{"formula": "skutterudite CoP₃", "case": "Se(P) defect", "xc": "HSE06", "remark": "further charges may be stable", "transition level (1+/1−) above Ev [eV]": 0.10, "transition level (1+/1−) below Ec [eV]": 0.10}
{"formula": "triclinic Li₈Nb₂O₉", "sg": "P-1", "case": "Nb(Li) defect, Wyckoff 2i, x = 0.29, y = 0.63, z = 0.05, growth conditions giving the defect its lowest formation energy", "xc": "r2SCAN with HSE06 band edges", "remark": "further charges may be stable", "formation energy at the VBM for charge state +3 [eV]": -9.53, "formation energy at the VBM for charge state +2 [eV]": -6.26, "formation energy at the VBM for charge state +1 [eV]": -2.16, "formation energy at the VBM for charge state 0 [eV]": 1.95, "formation energy at the VBM for charge state -1 [eV]": 6.67, "formation energy at the VBM for charge state -2 [eV]": 11.53}
{"formula": "triclinic Y₂Co(SO₄)₂(TeO₃)₂", "sg": "P-1", "case": "evaluated at temperature T = 300 K", "xc": "r2SCAN+U", "percent of heat-carrying phonon scattering due to four-phonon processes": 8, "percentage of lattice thermal conductivity from wave-like tunnelling": 14}
{"formula": "HgSnGeO5", "sg": "C2/c", "xc": "r²SCAN", "mercury electric field gradient (Vzz) [×10²¹ V/m²]": 34.8, "Hg-site field-gradient asymmetry parameter": 0.98, "Hg quadrupolar coupling constant CQ (absolute value) [MHz]": 325, "max. NQR freq. (Hg) [MHz]": 187}
{"formula": "tetragonal ScTiP", "sg": "P4/nmm", "xc": "r²SCAN", "spin-wave stiffness [meV Å²]": 353, "Aex [pJ/m]": 1.3}
{"formula": "hexagonal CrPd₅", "sg": "P-62m", "xc": "r2SCAN + SOC", "Cr orbital moment for magnetization along the c axis [μ_B]": 0.038, "Cr orbital moment for magnetization along the a axis [μ_B]": 0.032}
{"formula": "tetragonal HfPt₉In₂", "sg": "P4/mmm", "xc": "r²SCAN", "hafnium electric field gradient (Vzz) [×10²¹ V/m²]": -2.24, "Hf quadrupolar coupling constant CQ (absolute value) [MHz]": 182, "max. NQR freq. (Hf) [MHz]": 39.0}
{"formula": "tetragonal Y₅Co₂Pt", "sg": "I4/mcm", "xc": "r²SCAN", "platinum electric field gradient (Vzz) [×10²¹ V/m²]": -13.7, "Pt-site field-gradient asymmetry parameter": 0.92}
{"formula": "tetragonal MgFeIr₄Ga₂", "sg": "P4/mmm", "xc": "r2SCAN + SOC", "Fe orbital moment for magnetization along the c axis [μ_B]": 0.085, "Ir orbital moment for magnetization along the c axis [μ_B]": 0.026, "Fe orbital moment for magnetization along the a axis [μ_B]": 0.095, "Ir orbital moment for magnetization along the a axis [μ_B]": 0.024}
{"formula": "fibrous red P", "case": "electron carriers", "xc": "r2SCAN + SOC", "maximum S²σ/τ at 300 K [×10¹⁰ W/(m K² s)]": 15, "maximum S²σ/τ at 600 K [×10¹⁰ W/(m K² s)]": 23, "maximum S²σ/τ at 900 K [×10¹⁰ W/(m K² s)]": 27}
{"formula": "Hf3TiO8", "sg": "I-42m", "case": "Ti on Hf's site, site 4d at 0 0.5 0.25", "xc": "r2SCAN with HSE06 band edges", "remark": "further charges may be stable", "triple donor level (3+/2+) above Ev [eV]": 0.78, "triple donor level (3+/2+) below Ec [eV]": 4.38, "transition level (2+/0) above Ev [eV]": 0.84, "transition level (2+/0) below Ec [eV]": 4.32, "acceptor level (0/1−) above Ev [eV]": 4.23, "acceptor level (0/1−) below Ec [eV]": 0.93}
{"formula": "orthorhombic Ti₃NiIr₂In₂Al", "sg": "Amm2", "xc": "r²SCAN", "iridium electric field gradient (Vzz) [×10²¹ V/m²]": 24.1, "Ir-site field-gradient asymmetry parameter": 0.57}
{"formula": "rhombohedral AlGeSe", "sg": "R-3m", "xc": "r2SCAN + SOC", "remark": "The undoped crystal's own electrons and holes change the coefficient by 10 μV/K or more up to 10¹⁸ per cm³ at 900 K, and the second set's often at heavier doping and lower temperature too. Those values hang on the gap, and on giving electrons and holes the same relaxation time. r2SCAN usually makes a gap too narrow. HSE06 gives these bands a gap of 1.27 eV", "intrinsic Seebeck coefficient at 900 K [uV/K]": 30}
{"formula": "Pbcn Mo2C(010) on I-42d MgGeAs2(101)", "xc": "r2SCAN+rVV10 with HSE06 band edges", "remark": "this method failed a lab check: a barrier's change between two metals on one substrate", "electron Schottky barrier [eV]": 1.04, "hole Schottky barrier [eV]": 0.47}
{"formula": "tetragonal Sr₅Au₂O₈", "sg": "I4/mmm", "xc": "r²SCAN", "gold electric field gradient (Vzz) [×10²¹ V/m²]": 18.2, "Au-site field-gradient asymmetry parameter": 0.00, "Au quadrupolar coupling constant CQ (absolute value) [MHz]": 240, "max. NQR freq. (Au) [MHz]": 120}
{"formula": "γ-BiB₃O₆", "case": "Ge(B) defect, Wyckoff site 4e at 0.32, 0.66, 0.79, growth conditions giving the lowest defect formation energy", "xc": "r2SCAN with HSE06 band edges", "formation energy (EF = Eg/2) [eV]": 1.24}
{"formula": "cubic Ba₂VH₆", "sg": "Fm-3m", "xc": "r2SCAN + SOC", "MAE per unit volume [MJ/m³]": 0.023, "magnetocrystalline anisotropy energy [meV per magnetic atom]": 0.019}
{"formula": "benitoite-type TlGe₃TaO₉", "case": "evaluated at temperature T = 300 K", "xc": "r²SCAN", "lattice thermal conductivity along the c axis [W m⁻¹ K⁻¹]": 1.4}
{"formula": "GdBiCu2O2S2", "sg": "P4mm", "xc": "r2SCAN + SOC", "MAE per unit volume [MJ/m³]": -0.046, "magnetocrystalline anisotropy energy [meV per magnetic atom]": -0.036}
{"formula": "tetragonal ZrFeIr₄Zn₂", "sg": "P4/mmm", "xc": "r²SCAN", "iron electric field gradient (Vzz) [×10²¹ V/m²]": 0.05, "Fe-site field-gradient asymmetry parameter": 0.00}
{"formula": "Fe₅Si₃/Si(111) interface", "xc": "r²SCAN", "areal energy density of the interface [J/m²]": 1.09}
{"formula": "orthorhombic CaLa₂Au", "sg": "Cmcm", "case": "197Au Mössbauer spectrum", "xc": "r²SCAN", "quadrupole splitting (QS) at the Au site [mm/s]": -1.52, "gold electric field gradient (Vzz) [×10²¹ V/m²]": -13.6, "Au-site field-gradient asymmetry parameter": 0.58}
{"formula": "orthorhombic BaSrPdAu", "sg": "Amm2", "case": "197Au Mössbauer spectrum", "xc": "r²SCAN", "quadrupole splitting (QS) at the Au site [mm/s]": 2.31, "gold electric field gradient (Vzz) [×10²¹ V/m²]": 21.5, "Au-site field-gradient asymmetry parameter": 0.26}
{"formula": "orthorhombic Ca₄N₂S", "sg": "Cmcm", "xc": "HSE06 + SOC", "ni(900 K) [cm⁻³]": 7.9e+14}